First-principles data

1. antipolar orthorhombic (Pbca) ZrO2 with Ti on 12.5% of the cation sites, clamped to the polar phase's (111) plane at -2% biaxial strain, in its own lowest orientation, one quasi-random Zr28Ti4O64 cell: r²SCAN+rVV10 average Bader charge per Ti atom 2.36 e, average Bader charge per Zr atom 2.69 e, average Bader charge per O atom -1.32 e